{"compound": "an O dangling bond (backed by one Ge) near the interface of GeO2 on Ge(001)", "system": "5.0 Å into the amorphous GeO2 from interface 2, Fermi level at the VBM of Ge, against H2 molecules", "method": "r²SCAN", "remark": "one site in one model; not checked against measurements", "formation energy of the defect in charge state -1 relative to the same site passivated by hydrogen [eV]": 2.64}
{"compound": "cleavage of the Zr–O bond by H2O2 (O–O bond retained) in water for the Zr(OH)3-OZr(OH)3 cluster model of ZrO2", "system": "3 added explicit waters, c(etchant) = 1 mol/L, via initial addition of the new group to the metal", "method": "ωB97M-V/C-PCM//B3LYP-D4", "remark": "this method missed its lab check; includes the metal's uptake of water; the metal may hold too few waters; forms with a further bridge, which can be much lower, were left out", "relative Gibbs energy of the pre-reactive complex (25 °C, separated reactants as zero) [kJ mol⁻¹]": -65.3, "first transition-state free energy referenced to the reactants at infinite separation (zirconium–oxygen bond formation, 25 °C) [kJ mol⁻¹]": -56.6, "Gibbs free energy of the first intermediate (bond intact, new non-water ligand on the metal) relative to the separated reactants at 25 °C [kJ mol⁻¹]": -93.3, "ΔG of TS2 vs. separated reactants (H transfer, 25 °C) [kJ mol⁻¹]": -90.9, "G_rel of intermediate 2 after coordination of a new non-water ligand to the metal and before bond cleavage (25 °C, reference: separated reactants) [kJ mol⁻¹]": -119.1, "G(TS3) − G(separated reactants) at 25 °C for forming the Zr–O bond with 3 H transfers [kJ mol⁻¹]": -84.3}
{"compound": "CH2CHCH2 adsorbed on Mo(110)", "system": "slab area 1.12 × 10⁻¹⁴ cm² per cell", "method": "RPBE//rev-vdW-DF2", "remark": "a forced packing, past saturation", "E_f per adsorbate at 6.2 nm⁻² (average, referenced to CH4(g) and H2(g)) [eV]": 3.85, "E_f per adsorbate at 7.1 nm⁻² (average, referenced to CH4(g) and H2(g)) [eV]": 4.26}
{"compound": "amorphous In-Zn oxide (In:Zn = 1:5)", "system": "O atom (bonded to 1 In and 3 Zn; 3.76 Å from the defect) at an O vacancy (charge 0; the missing O was bonded to 3 In; nearest metals In at 1.8 Å, In at 1.9 Å, In at 2.3 Å, Zn at 3.1 Å and Zn at 3.2 Å)", "method": "HSE06 on r2SCAN geometries", "remark": "such values missed their lab check; a learned potential made the glass", "oxygen-17 quadrupolar coupling C_Q [MHz]": -2.44}
{"compound": "amorphous InGaO_x (In/Ga = 1/2)", "system": "O atom (bonded to 1 In and 2 Ga; to 2 In and 1 Ga without the defect; 2.50 Å from the defect) at an O vacancy holding two H (charge 0; as two H on metals; the missing O was bonded to 1 In and 2 Ga; nearest metals Ga at 1.9 Å, In at 2.4 Å, In at 3.1 Å, Ga at 3.3 Å and Ga at 3.4 Å)", "method": "LAK on r2SCAN geometries", "remark": "such values missed their lab check; a learned potential made the glass; includes a lasting rearrangement of the glass", "oxygen-17 quadrupolar coupling C_Q [MHz]": 3.37}
{"compound": "Ru(0001), with a quarter layer of O in hcp hollows (2×2)", "system": "C atom (bonded to O and Ru of the surface) of reacted CF (split into CO (with O from the slab, on Ru) and F (on Ru)), coverage 0.99 per nm²", "method": "r2SCAN ΔSCF on r2SCAN+rVV10 geometries", "remark": "its lab check passed, but had no case like this; other products may be lower", "C 1s BE (vs. E_F, one-point calibration to experiment) [eV]": 285.59}
{"compound": "B2 MgAg", "space_group": "Pm-3m", "method": "GGA-PBEsol", "unit cell dimension a [Å]": 3.2831, "expt.": "a = 3.31 Å (β', powder, 295 K, slightly Ag-rich, 17.34 wt% Mg, X-ray diffraction)"}
{"compound": "Pt5Al3", "space_group": "Pbam", "system": "r2SCAN-relaxed structure, c < a < b", "method": "PBEsol + Boltzmann transport with a constant mean free path", "remark": "not checked against measurements", "transverse orbital magnetoresistance ratio averaged over three axes for field times mean free path of 100 T nm [%]": 1.4, "transverse orbital magnetoresistance ratio averaged over three axes for field times mean free path of 1000 T nm [%]": 39, "orbital Δρ/ρ (B ∥ I, three-axis average, Bℓ = 100 T nm) [%]": 0.49, "orbital Δρ/ρ (B ∥ I, three-axis average, Bℓ = 1000 T nm) [%]": 9.8}